PBE0-D3(BJ)//ωB97X-D3(BJ) gives the gas-phase dissociative ionization e⁻ + iPr → CH3CH + CH3⁺ + 2 e⁻ (parent molecule: isopropyl radical) (remark: not checked against measurements; a ground state's spin is unsure) a thermochemical onset at 0 K of 14.16 eV.
r2SCAN+rVV10 predicts that a coherent epitaxial Ag film on Hf(0001) (3 monolayers) (remark: the slab's magnetism may be an artefact) has a workfunction of 4.35 eV, a closest film–substrate contact to Hf, first film layer of 2.96 Å, a layer-resolved Hirshfeld spin moment per atom of the top layer, absolute value of 0.00 Bohr magnetons and a d-band centre of the outermost atomic layer, referenced to the Fermi energy of -4.15 eV.
HSE06 on r2SCAN geometries predicts that an In atom (bonded to 5 O; 2.53 Å from the defect) at interstitial H (charge -1; as a hydroxyl; nearest metals In at 2.5 Å, In at 2.6 Å, In at 2.8 Å, Zn at 2.8 Å and Ga at 3.0 Å) in amorphous mixed oxide of indium, gallium and zinc in the atomic proportions 1:1:2 (remark: such values missed their lab check, which had only other elements; a learned potential made the glass; metals trap two of the electrons, and in HSE06 such forms are almost never as stable as charge +1; includes a lasting rearrangement of the glass) has a ¹¹⁵In NMR quadrupolar coupling parameter C_Q of 183 MHz.
ωB97M-V//ωB97X-D3(BJ) predicts that the IrF⁻ + CO dissociation channel of gas-phase IrF(CO)⁻ (remark: not checked against measurements) has a D(0 K) of 3.90 eV.